Computed values

hydroxylated (001) surface of anatase TiO2 with 4.7 terminal OH groups per nm², surface Ti atom (bonded to 5 O, and to Cl of the adsorbate; 1.6 Å below the adsorbate-free surface's top heavy atom; one of 3 alike) beside intact adsorbed ZrCl4, 0.78 nm⁻² coverage by r2SCAN ΔSCF on r2SCAN+rVV10 geometries (remark: its lab check passed, but had no case like this; the real surface's full reconstruction is left out; less sure, as electrons probably drifted into a level that the hole pulls down; less sure for a transition metal in a compound) => core-level Ti 2p3/2 binding-energy shift (relative to the substrate's own line) -0.15 eV, final-state (screening) part of the Ti 2p3/2 shift (relative to the substrate's own line) -0.01 eV
clean TiN(100) surface, surface Ti atom (bonded to 5 N, and to Cl of the adsorbate; level with the adsorbate-free surface's top heavy atom; one of 4 alike) beside intact adsorbed GeCl4, 0.86 nm⁻² coverage by PBEsol ΔSCF on r2SCAN+rVV10 geometries (remark: its lab check passed, but had no case like this; partly dissociated, with a bond stretched by over 18%) => core-level Ti 2p3/2 binding-energy shift (relative to the substrate's own line) 0.23 eV
hydroxyl-terminated beta-Ga2O3 (010) surface carrying 5.8 OH/nm² at terminal sites and 5.8 OH/nm² at bridging sites, Ti atom (in C9H21O3Ti; bonded to 3 O, and to 3 O of the surface) of the adsorbed product of the step O-H* + Ti(OiPr)4 → O-Ti(OiPr)3* + iPrOH, 0.73 nm⁻² coverage by PBEsol ΔSCF on r2SCAN+rVV10 geometries (remark: not checked against measurements; the product may have lower forms; less sure for a transition metal in a compound) => core-level Ti 2p3/2 binding-energy shift (relative to Ti bonded to 4 O in gaseous Ti(OiPr)4) 0.53 eV
clean (001)-oriented C54 TiSi2 surface, surface Ti atom (bonded to 6 Si, and to C of the adsorbate; 0.1 Å above the adsorbate-free surface's top heavy atom) beside reacted Mo(CO)6 (split into C6MoO5 (on Si and Ti) and O (on Si and Ti)), 0.64 nm⁻² coverage by RPBE ΔSCF on r2SCAN+rVV10 geometries (remark: its lab check passed, but had no case like this; the thin slab distorts; the surface is metastable, as it has a lower form; other products may be lower) => core-level Ti 2p3/2 binding-energy shift (relative to the substrate's own line) 0.65 eV
pristine Rh(111), Ti atom (bonded to 4 Br, and to 4 Rh of the surface) of intact adsorbed TiBr4, 1.01 nm⁻² coverage by r2SCAN ΔSCF on r2SCAN+rVV10 geometries (remark: not checked against measurements; partly dissociated, with a bond stretched by over 18%; less sure for a transition metal in a compound) => core-level Ti 2p3/2 binding-energy shift (relative to Ti bonded to 4 Br in gaseous TiBr4, after adding the adsorbate-free surface's work function) -4.31 eV, initial-state part of the Ti 2p3/2 shift (relative to Ti bonded to 4 Br in gaseous TiBr4, after adding the adsorbate-free surface's work function) -1.20 eV, final-state (screening) part of the Ti 2p3/2 shift (relative to Ti bonded to 4 Br in gaseous TiBr4, after adding the adsorbate-free surface's work function) -3.11 eV